Mn3Fe8Si5 in Pm-3m
functional: PBEsol
remark: doubtful: the average over energy may be far from the value at the Fermi level itself, and can even change the other way
density of electronic states g(E) within roughly 0.4 eV on either side of the Fermi level: 0.673 states/eV per atom

Zr3Pt4Si4 in Immm
functional: HSE06
density of electronic states g(E) within roughly 0.4 eV on either side of the Fermi level: 0.223 states/eV per atom

Nb4AgSnC2 in P-6m2, V_{Ag}× center, simulation box of 32 atoms
functional: r²SCAN
density of electronic states g(E) within roughly 0.4 eV on either side of the Fermi level: 0.535 states/eV per atom

FeRh2Pt in P4/mmm
functional: BEEF-vdW
density of electronic states g(E) within roughly 0.4 eV on either side of the Fermi level: 0.955 states/eV per atom
spin polarization near EF: 0.65 %
max. atomic spin moment ms: 3.111 μB

Zr3SnN in Cmcm, Ge_{Sn} center, 1-in-6 replacement
functional: r2SCAN-L
density of electronic states g(E) within roughly 0.4 eV on either side of the Fermi level: 0.491 states/eV per atom

Ti8In2C3N3 in P-3m1, W_{Ti} center (next to 6 C), 12.5% W doping
functional: WC
density of electronic states g(E) within roughly 0.4 eV on either side of the Fermi level: 0.405 states/eV per atom

W2MoCrN4 in P-6m2, V_{W}× center, simulation box of 32 atoms
functional: r2SCAN+SOC
density of electronic states g(E) within roughly 0.4 eV on either side of the Fermi level: 0.502 states/eV per atom

ScFe6Sn6 in P6/mmm, Bi_{Sn} center (site 3 of 3), 1-in-18 replacement
functional: r²SCAN
density of electronic states g(E) within roughly 0.4 eV on either side of the Fermi level: 0.478 states/eV per atom
spin polarization near EF: -16.56 %
total spin moment ms of the cell: 43.84 μB
max. atomic spin moment ms: 2.717 μB

ZnCr2Te4 in Fd-3m, V_{Zn}× center, simulation box of 28 atoms
functional: r2SCAN+rVV10
density of electronic states g(E) within roughly 0.4 eV on either side of the Fermi level: 0.261 states/eV per atom
spin polarization near EF: 36.86 %
total spin moment ms of the cell: 22.87 μB
max. atomic spin moment ms: 3.251 μB

WTiMo2S8 in Imm2
functional: rVV10
density of electronic states g(E) within roughly 0.4 eV on either side of the Fermi level: 0.306 states/eV per atom

Ti4MnSe8 in R-3m, As substituting for Se (3-fold site), 1 in 16
functional: PBEsol
density of electronic states g(E) within roughly 0.4 eV on either side of the Fermi level: 0.507 states/eV per atom
spin polarization near EF: 0.33 %
total spin moment ms of the cell: 8.792 μB
max. atomic spin moment ms: 4.005 μB

Hf3Cu4Si4 in C2/m
functional: r2SCAN+D3(BJ)+SOC
density of electronic states g(E) within roughly 0.4 eV on either side of the Fermi level: 0.369 states/eV per atom

Ti4VC2N3 in R3m
functional: BLYP
density of electronic states g(E) within roughly 0.4 eV on either side of the Fermi level: 0.425 states/eV per atom

Hf9TiN4 in P-1, middle impurity pair
functional: r2SCAN-L
density of electronic states g(E) within roughly 0.4 eV on either side of the Fermi level: 0.561 states/eV per atom

V3MnIr4 in Cmmm
functional: r²SCAN
remark: doubtful
density of electronic states g(E) within roughly 0.4 eV on either side of the Fermi level: 0.706 states/eV per atom
spin polarization near EF: -23.07 %
max. atomic spin moment ms: 3.337 μB

Sr2AuAl7 in P4mm
functional: SCAN+rVV10
density of electronic states g(E) within roughly 0.4 eV on either side of the Fermi level: 0.284 states/eV per atom

Si2C in Cm, S_{C} center (site 1 of 4), 1-in-12 replacement
functional: LDA
density of electronic states g(E) within roughly 0.4 eV on either side of the Fermi level: 0.072 states/eV per atom

Hf5Ru6Sn in Immm
functional: OFR2
density of electronic states g(E) within roughly 0.4 eV on either side of the Fermi level: 0.191 states/eV per atom

CrIr3 in Pm-3m, Ta substituting for Ir, 1 in 24
functional: BEEF-vdW
density of electronic states g(E) within roughly 0.4 eV on either side of the Fermi level: 0.824 states/eV per atom
spin polarization near EF: 32.57 %
total spin moment ms of the cell: 10.91 μB
max. atomic spin moment ms: 1.854 μB

parkerite-type Ni3Bi2Se2
functional: PBEsol
density of electronic states g(E) within roughly 0.4 eV on either side of the Fermi level: 0.396 states/eV per atom

Ti2VAu in P4/mmm, Pt_{Au} center, 1-in-8 replacement
functional: PBEsol
density of electronic states g(E) within roughly 0.4 eV on either side of the Fermi level: 1.130 states/eV per atom

Ag5ZnSb in P4/mmm, Ni_{Zn} center, 1-in-4 replacement
functional: PBEsol
density of electronic states g(E) within roughly 0.4 eV on either side of the Fermi level: 0.400 states/eV per atom

Sr5Ga5Bi in P-6m2, neutral Sr vacancy (5-fold site), 33-atom cell
functional: HSE06
density of electronic states g(E) within roughly 0.4 eV on either side of the Fermi level: 0.284 states/eV per atom

ScIn in P4/mmm, Zr substituting for Sc, 1 in 16
functional: MS-B86bl
density of electronic states g(E) within roughly 0.4 eV on either side of the Fermi level: 0.832 states/eV per atom